## Al2SiO5 on GaN(0001), added Ge atom (bonded to 3 N at 2.02 to 2.06 Å; 0.6 Å into the GaN from the interface at the Ga face (0001) of GaN) at a Ga dangling bond (backed by three N) with Ge in place of the Ga (charge 0; 0.6 Å into the GaN from the interface at the Ga face (0001) of GaN) in a stack
HSE06 results
remark: one small model of the interface
intrinsic-atomic-orbital (IAO) charge of Ge (ground state): 0.67 e